Simulation summary

(110)-oriented germanium in which every top surface atom carries one H atom, etch step (*Ge)(*GeH)2Ge(OH) + H2O(g) + NH3(g) → (*GeH)2Ge(OH)2 + *GeH + NH3(g) (H2O breaking the Ge-Ge back bond, with NH3 as the proton's relay), 1.36 nm² cell
functional: HSE06-D3(BJ)//r²SCAN+rVV10 with a ωB97M-V cluster correction
remark: r2SCAN+rVV10 missed its lab check on barriers; a higher saddle may lie on the way; the saddle covers only a later part of the step
activation barrier (from the adsorbed state): 2.02 eV
transition-state energy (relative to the separated reactants): 1.23 eV

cubic boron arsenide, H(i), net spin 1 μB at charge 0 and 0 μB at charge -1, in a metastable form at charge 0
functional: HISS
remark: such values missed their lab check
relaxation energy (charge 0, from the geometry of charge -1): 0.20 eV
Huang Rhys factor (charge 0, from the geometry of charge -1): 7.7
effective phonon energy (charge 0, along the 0/-1 configuration coordinate): 26 meV
relaxation energy (charge -1, from the geometry of charge 0): 0.55 eV
Huang Rhys factor (charge -1, from the geometry of charge 0): 15
effective phonon energy (charge -1, along the 0/-1 configuration coordinate): 38 meV

amorphous mixed oxide of indium, gallium and zinc in the atomic proportions 3:1:1, In atom (neighbours O at 2.07, 2.09, 2.10, 2.18, 2.20 and 2.55 Å; nearest metal In at 3.01 Å; 2.95 Å from the defect) at interstitial H (charge +1; as a hydroxyl; nearest metals In at 2.4 Å, Zn at 2.6 Å, In at 2.6 Å, In at 2.9 Å and Ga at 3.0 Å)
functional: HSE06 on r²SCAN geometries
remark: such values missed their lab check, which had only other elements; a learned potential made the glass
quadrupole coupling C_Q of ¹¹⁵In: -251 MHz
field-gradient asymmetry η: 0.81

monoclinic hafnium oxide, (In(Hf)–S(O)) defect complex, charge 0, spin 1/2, on the O site with 3 Hf at a mean 2.08 Å, about C1 symmetry, nucleus: Hf with 6 O at 2.07 to 2.19 Å and 1 S at 2.46 Å, 2.46 Å from the atom with the most spin
functional: HSE
remark: this charge is never the stable one
net spin on the atom (in its Voronoi cell): 0.000 electrons
net p spin on the atom (in its PAW sphere): -0.001 electrons
net d spin on the atom (in its PAW sphere): -0.002 electrons

amorphous mixed oxide of indium, gallium and zinc in the atomic proportions 3:2:1, In atom (bonded to 5 O; to 6 O without the defect; 2.94 Å from the defect) at interstitial H (charge -1; as a hydroxyl; nearest metals Ga at 2.3 Å, In at 2.5 Å, Ga at 2.5 Å, In at 2.6 Å and In at 2.9 Å)
functional: r²SCAN
remark: not checked against measurements; a learned potential made the glass; metals trap two of the electrons, and in HSE06 such forms are almost never as stable as charge +1; includes a lasting rearrangement of the glass; without the cell's charged background, about 0.2 eV higher per unit of positive charge; with the core hole its sign may differ
initial-state In 1s binding-energy shift (relative to its element's mean in the defect-free film): 0.17 eV
initial-state In 1s binding-energy shift (relative to the same atom without the defect): 0.26 eV

subsurface N interstitial in Cu(111), the most weakly bound atom of an adsorbed layer of 9.9 N atoms/nm² (5 per cell), with the others left on the surface, most stable site 2.15 to 4.3 Å deep
functional: BEEF-vdW on rescaled rev-vdW-DF2 geometries
remark: the same calculation in rev-vdW-DF2 missed its lab check on pure metals; the layer reconstructs the surface, and other reconstructions may be lower; metastable, as a structure with two adatoms bonded lies lower; reference state: metastable, as a structure with two adatoms bonded lies lower
energy relative to N on the surface: -0.90 eV

α-Ga2O3 [R-3c], interstitial Mg, charge +2, no free-carrier scattering, 1e20 defects/cm³, averaged over directions
functional: HSE06 (partly with r²SCAN force constants) + T-matrix and Boltzmann transport
remark: the same calculation in r2SCAN missed its lab check on dopants that give free carriers; the defect's scattering is probably a little low
lattice thermal conductivity at 300 K (with only the defect's force-constant change, as if it had no mass): 12.1 W/(m K)

HfF4(100) surface with one added formula unit of HfF4, reaction HfH3* + F* + H2(g) → HfH4* + HF(g) at the added Hf atom (originally bonded to 6 F), 1.52 nm² cell
functional: RPBE//r²SCAN+rVV10
remark: not checked against measurements
reaction energy of the ligand's uptake: 0.41 eV

gaseous FeCl(CO)3, name: tricarbonylchloroiron
functional: CCSD(T)//ωB97X-D3(BJ)
remark: not checked against measurements; a ground state's spin is unsure; spin-contaminated
adiabatic electron affinity: 2.75 eV

wurtzite gallium nitride, (Be(Ga)–Mn(Ga)) defect complex, charge -1, spin 2, about Cs symmetry
functional: r²SCAN on HSE06 geometries
net spin on all the Be atoms: 0.01 electrons
net spin on all the Ga atoms: 0.11 electrons
net spin on all the Mn atoms: 3.73 electrons
net spin on all the N atoms: 0.14 electrons

CH2CHCH2 adsorbed on Si-terminated MnP-structured RhSi(011) (b < a < c) precovered with 10.1 Si nm⁻², 1.58 nm² cell
functional: optB88-vdW//rev-vdW-DF2
remark: the same calculation in rev-vdW-DF2 missed its lab check on clean surfaces; the surface itself rearranges; an adsorbed state may be short-lived; the search may have missed a lower arrangement of the layer
formation energy (against CH4(g) and H2(g)): 1.91 eV
change in adsorption energy from the clean surface (positive if weaker): -0.20 eV

diamond cubic silicon [Fd-3m, no. 227], Cl(i), charge 0, spin 1/2, about C2 symmetry, nucleus: Cl with 2 Si at 2.17 Å, part of the defect, 2.17 Å from the atom with the most spin
functional: HSE
remark: the cell is far too small for this state; sensitive to the k-mesh; the isotropic part lacks core polarization; in a test radical the isotropic part was over 25% off the all-electron value
principal ³⁵Cl hyperfine value (smallest in size): 41.2 MHz
principal ³⁵Cl hyperfine value (middle in size): 44.8 MHz
principal ³⁵Cl hyperfine value (largest in size): 45.2 MHz

isolated Mo adatom on Al(111) whose top layer contains Ta at a fraction of 1/4
functional: transition-state theory on RPBE with r²SCAN+rVV10's prefactor
remark: not checked against measurements; the added element's arrangement is assumed; the prefactor is assumed, and may be tenfold off
rate per path of exchange with a surface atom (25 °C): 9.1e-07 s⁻¹
rate per path of exchange with a surface atom (100 °C): 0.0061 s⁻¹
rate per path of exchange with a surface atom (250 °C): 140 s⁻¹
rate per path of exchange with a surface atom (400 °C): 37000 s⁻¹

interstitial oxygen in amorphous indium gallium oxide (In:Ga = 1:5), at a site where it rests at charge 0 as a peroxide ion, with O bonded to Ga at 1.97 Å, Ga at 2.01 Å, and O bonded to Ga at 1.95 Å, In at 2.23 Å, Fermi level at the conduction band minimum, against ½O2
functional: HSE06 (relaxed in HSE06)
remark: a learned potential made the glass; not checked against measurements, and a related check on crystals missed; one site in one model
formation energy (charge -1): 0.30 eV
formation energy (charge -2): -1.50 eV

ruthenium [P63/mmc, no. 194], brittle cleavage along a (0001) sheet of Cr solutes occupying Ru lattice sites, 3.95 Cr per nm² or 1 per 4 primitive cells of the plane, neutral cell, cut between atomic planes 2.13 Å apart
functional: r²SCAN
remark: not checked against measurements; r2SCAN probably overstates the clean faces' magnetism
change in the rigid work of separation per Cr atom (from the pure crystal's): -0.30 eV
peak traction (in rigid separation): 37.7 GPa
relative change in the peak traction (from the pure crystal's): -4.9 %

reaction Pt(CH3)3(Cp)* → Pt(CH2)(CH3)2(Cp)* + H* on Si-terminated PtSi(011) (axes b < a < c) precovered with 5.7 Cl per nm², 1.58 nm² cell
functional: rev-vdW-DF2
remark: this method missed its lab check on clean surfaces' barriers; the surface itself rearranges; the layer rearranges into a higher form than its reference, and a lower one may exist; it binds differently on the clean surface
energy of the transition state less that on the clean surface, both relative to the gas: 2.01 eV

zirconium nitride [Fm-3m, no. 225], under a constant hydrostatic pressure of 4 GPa, in tension along [100], other stresses relaxed, stress and strain counted from the hydrostatic state
functional: GGA-PBEsol
remark: past the first instability in r2SCAN
true tensile stress (at 10% tensile strain): 33.5 GPa
true tensile stress (at 12.5% tensile strain): 34.6 GPa
true tensile stress (at 15% tensile strain): 34.1 GPa
true tensile stress (at 17.5% tensile strain): 33.1 GPa

a-GaZnO (Ga:Zn = 1:5), O atom (neighbours Ga at 1.82 Å (which has 4 O), Zn at 1.97 Å (4 O), Zn at 2.04 Å (4 O), Zn at 2.07 Å (4 O)), defect-free, quenched sample 5
functional: r²SCAN ΔSCF
remark: not checked against measurements; a learned potential made the glass
core-level O 1s binding-energy shift (relative to its element's mean in the defect-free film): 0.42 eV

hydroxylated monoclinic ZrO2(-111), with 4.5 bridging OH per nm², surface Zr atom (bonded to 6 O; 1.3 Å below the adsorbate-free surface's top heavy atom) beside the adsorbed product of the step O-H* + (O)2Zr(C5H5)(NMe2)* → (O)3Zr(C5H5)* + HNMe2 (earlier: ZrCp(NMe2)3 binds at O-H and loses NMe2 as HNMe2, then the grafted group loses NMe2 as HNMe2 to another O-H), coverage 0.75 per nm²
functional: HSE06 ΔSCF on r²SCAN+rVV10 geometries
remark: its lab check passed, but had no case like this; its calibration, in a metal, may not carry over; the product may have lower forms; less sure for a transition metal in a compound
core-level Zr 3d5/2 binding energy (from the vacuum level of the adsorbate-free surface, calibrated to one measured line): 186.05 eV

Co(EtCp)2 adsorbed on Si-terminated CoSi2(111) precovered with 2.7 N(CH3)2 per nm², 1.49 nm² cell
functional: rev-vdW-DF2
remark: this method missed its lab check on clean surfaces
adsorption energy (negative if bound): -1.39 eV

bare α-Al2O3(0001) slab, ordered monolayer of the thiol C7H8S (R-SH → RS* + H*, R = benzyl, H* on a surface anion)
functional: r²SCAN+rVV10 on rev-vdW-DF2 geometries
remark: not checked against measurements; a small difference, which magnifies errors
reaction energy per added molecule (on going from 2.56 to 3.41 per nm², negative if favourable): -1.3 eV
reaction energy per added molecule (on going from 3.41 to 5.11 per nm², negative if favourable): -1.4 eV

bare Mo(110), band of the skeletal bend at N bonded to two C and two Mo (mixed with the rock of CH3 bonded to N; symmetric Mo-N stretch of N bonded to two C and two Mo; one mode per cell) at the reacting site before the step NMe2* → MeN=CH2* + H* (earlier: NMe2 is adsorbed alone), 1.1 nm² cell
functional: rev-vdW-DF2
remark: not checked against measurements
infrared intensity (per cell, field normal to the surface): 0.0 km/mol

iridium monosilicide [Pnma, no. 62], rhenium impurity atoms dissolved, rich limits set by the pure elements or spontaneous vacancies, ignoring other compounds
functional: RPBE on r²SCAN geometries
remark: the same calculation in r2SCAN missed its lab check
equilibrium activation energy of diffusion by Ir vacancies, from its most stable site (Ir-rich): 4.27 eV
equilibrium activation energy of diffusion by Ir vacancies, from its most stable site (Si-rich): 2.94 eV

tetragonal (P42/nmc) HfO2 with Mg on 6.25% of the cation sites and W on 6.25% of the cation sites, stress-free, one quasi-random Hf28Mg2W2O64 cell
functional: DFT-LDA
remark: not checked against measurements; the tetragonal cell is distorted, and is tetragonal only on average
calculated band gap (counting any defect levels): 2.78 eV